* ZnSc2O4 spinel, point defect Al_Zn, in the growth environment that most promotes this defect: r2SCAN with HSE06 band edges defect formation energy at mid-gap -0.18 eV
* CaTe2O5 (space group P21/c), point defect Te_i, in the growth environment that most promotes this defect: r2SCAN with HSE06 band edges defect formation energy at mid-gap 3.01 eV
* Gd0.75La1.25Sn2O7 (space group Fd-3m), random alloy: r2SCAN V/N 13.7 Å3/atom
* Na2PdP2O7 (space group C2/c), small electron polaron: r2SCAN polaron self-trapping energy 1.01 eV, energy level below the conduction band minimum 2.08 eV, lattice distortion energy 1.07 eV, hopping energy barrier E_hop 0.33 eV